Simulation summary

CuO [Pnma]
functional: r²SCAN+D3(BJ)
mass density: 6.717 g/cm³
mean nearest-neighbour distance: 1.935 Å
unit cell dimension a: 6.087 Å
unit cell dimension b: 3.883 Å
unit-cell edge length c: 3.328 Å
average distance from the Cu site to its 2 nearest neighbors: 1.940 Å
expt.: CuO (C2/c): density = 6.5 g/cm³ (298 K)

CaPbS2 [C2/m]
functional: DFT (PBEsol)
mass density: 5.343 g/cm³
mean nearest-neighbour distance: 2.841 Å
unit cell dimension a: 17.80 Å
unit cell dimension b: 4.069 Å
unit-cell edge length c: 8.227 Å
conventional unit cell angle β: 103.0 deg

YBiS3 [P21/m]
functional: r2SCAN meta-GGA
mass density: 5.379 g/cm³
mean nearest-neighbour distance: 2.690 Å
unit cell dimension a: 7.553 Å
unit cell dimension b: 4.115 Å
unit-cell edge length c: 7.836 Å
conventional unit cell angle β: 92.33 deg

C15 NbCr2 [Fd-3m], +1.2% uniaxial strain along [110]
functional: r2SCAN meta-GGA
mass density: 7.890 g/cm³
mean nearest-neighbour distance: 2.577 Å
shortest center-to-vertex distance in the Cr coordination polyhedron: 2.439 Å
longest Cr bond length in the first coordination shell: 2.474 Å
avg. transverse strain ε_T: -0.441 %
expt.: unstrained NbCr2 (Fd-3m): density = 7.76 g/cm³

Na3VS2Se2 [Fmm2]
functional: HSE06 hybrid DFT
mass density: 3.002 g/cm³
mean nearest-neighbour distance: 2.452 Å
unit cell dimension a: 9.512 Å
unit cell dimension b: 10.83 Å
unit-cell edge length c: 7.346 Å
average distance from the V site to its 4 nearest neighbors: 2.210 Å

RbNa2H3 [Immm]
functional: r2SCAN meta-GGA
mass density: 2.030 g/cm³
mean nearest-neighbour distance: 2.412 Å
unit cell dimension a: 3.874 Å
unit cell dimension b: 4.753 Å
unit-cell edge length c: 11.95 Å
average distance from the Rb site to its 8 nearest neighbors: 3.094 Å

CsRbLi2Se2 [P4mm]
functional: DFT (PBEsol)
mass density: 3.988 g/cm³
mean nearest-neighbour distance: 2.923 Å
unit cell dimension a: 4.593 Å
unit-cell edge length c: 7.701 Å
average distance from the Rb site to its 9 nearest neighbors: 3.474 Å

HfTiSe3Te [P3m1]
functional: rVV10
mass density: 6.445 g/cm³
mean nearest-neighbour distance: 2.684 Å
unit cell dimension a: 3.736 Å
unit-cell edge length c: 12.59 Å
average distance from the Ti site to its 6 nearest neighbors: 2.620 Å

Ti2ZnGe [P4/mmm]
functional: r2SCAN meta-GGA
mass density: 6.388 g/cm³
mean nearest-neighbour distance: 2.774 Å
unit cell dimension a: 3.948 Å
unit-cell edge length c: 3.897 Å
average distance from the Ge site to its 12 nearest neighbors: 2.780 Å

Na2AgTlBr5Cl [P1]
functional: r2SCAN meta-GGA
mass density: 4.569 g/cm³
mean nearest-neighbour distance: 2.764 Å
unit cell dimension a: 7.172 Å
unit cell dimension b: 7.204 Å
unit-cell edge length c: 7.614 Å
mean interatomic distance between chlorine and its 4 nearest neighbouring atoms: 2.788 Å

WMoGe4 [C2/m]
functional: r2SCAN meta-GGA
mass density: 10.49 g/cm³
mean nearest-neighbour distance: 2.667 Å
unit cell dimension a: 8.833 Å
unit cell dimension b: 3.321 Å
unit-cell edge length c: 6.642 Å
conventional unit cell angle β: 112.1 deg

PbGeSn2S3Se [Pm]
functional: DFT (PBEsol)
mass density: 5.920 g/cm³
mean nearest-neighbour distance: 2.705 Å
unit cell dimension a: 7.091 Å
unit cell dimension b: 4.029 Å
unit-cell edge length c: 7.161 Å
conventional unit cell angle β: 108.3 deg

Pt6CuSb [Fm-3m]
functional: r2SCAN meta-GGA
mass density: 18.16 g/cm³
mean nearest-neighbour distance: 2.798 Å
unit cell dimension a: 7.915 Å
average distance from the Cu site to its 12 nearest neighbors: 2.798 Å

TaNbMo3 [I4mm]
functional: r2SCAN meta-GGA
mass density: 11.34 g/cm³
mean nearest-neighbour distance: 2.746 Å
unit cell dimension a: 3.198 Å
unit-cell edge length c: 16.09 Å
average distance from the Nb site to its 8 nearest neighbors: 2.791 Å

zinc aluminum selenide [I-42m]
functional: r2SCAN meta-GGA
mass density: 4.300 g/cm³
mean nearest-neighbour distance: 2.417 Å
unit cell dimension a: 5.453 Å
unit-cell edge length c: 11.31 Å
average distance from the Al site to its 4 nearest neighbors: 2.410 Å
expt.: ZnAl2Se4 (chalcopyrite type, I-4): density = 4.37 g/cm³

MoSi [Pm-3m]
functional: r2SCAN meta-GGA
mass density: 7.410 g/cm³
mean nearest-neighbour distance: 2.623 Å
unit cell dimension a: 3.029 Å
average distance from the Mo site to its 8 nearest neighbors: 2.623 Å